Computed values

## carbon dangling bond (three silicon neighbors) with added hydrogen near the interface between SiO2 and the polar faces of 4H-SiC, interface 2 (SiO2 on the carbon face, (000-1), of 4H-SiC), 1.0 Å into the 4H-SiC
HISS results
remark: one site in one model; shallow levels aren't counted; a lower structure may be missing
stable charge state across the 4H-SiC band gap: 0.00 e